Simulation summary

formula; symmetry; case; method; remark; result
baddeleyite-type HfO2; -; Mo_i center, spin state with total moment 1 μB for defect charge -1 and 0 μB for defect charge -2; HISS; such values missed their lab check; "E_rel (q = -1, from the q = -2 geometry) 0.99 eV; Huang-Rhys parameter for charge state -1, from the relaxed geometry of charge state -2 40; ħΩ (charge -1, -1/-2 configuration coordinate) 20 meV; E_rel (q = -2, from the q = -1 geometry) 0.91 eV; Huang-Rhys parameter for charge state -2, from the relaxed geometry of charge state -1 35; ħΩ (charge -2, -1/-2 configuration coordinate) 20 meV"
InGaZnO4; P2/m, #10; Sn_Ga-Vac_O complex, no cation disorder, O site with first shell of 2 Ga + 2 Zn at mean distance 1.99 Å, net spin moment 1 μB in charge state +2 and 0 μB in charge state +1; HISS; "one charge is never the lowest (negative U); the pair isn't bound at some charges; such values missed their lab check"; "E_rel (q = +2, from the q = +1 geometry) 1.15 eV; Huang-Rhys parameter for charge state +2, from the relaxed geometry of charge state +1 46; ħΩ (charge +2, +2/+1 configuration coordinate) 21 meV; E_rel (q = +1, from the q = +2 geometry) 1.21 eV; Huang-Rhys parameter for charge state +1, from the relaxed geometry of charge state +2 45; ħΩ (charge +1, +2/+1 configuration coordinate) 23 meV"